First-principles data

Calculations on CaCdHf2O6 (Imm2) with DD-PBE0 yield a calculated smallest direct gap of 5.018 eV.
Calculations on CsRb5C2O6F2 (Pm) with LDA yield a calculated smallest direct gap of 3.163 eV.
With HSE06, we obtain for Cd2SSe (I41/amd) (at 2 GPa) a calculated smallest direct gap of 1.561 eV.
Calculations on rhombohedral ScGa2AlO6 (R-3) with QSGW yield a calculated smallest direct gap of 7.338 eV.
With PBEsol, we obtain for orthorhombic Mg2OS (Pmmn) (+1.6% biaxial strain parallel to (001), zero out-of-plane strain) a calculated smallest direct gap of 2.961 eV.
Calculations on K2AgRhH6 (P-3m1) (on the lattice of Rb2AgRhH6) with PBEsol yield a calculated smallest direct gap of 2.057 eV.
With HSE06, we obtain for Li2InBS4 (I-4) a calculated smallest direct gap of 4.126 eV.
With AM05, we obtain for orthorhombic BiInO3 (Pna21) a calculated smallest direct gap of 3.103 eV.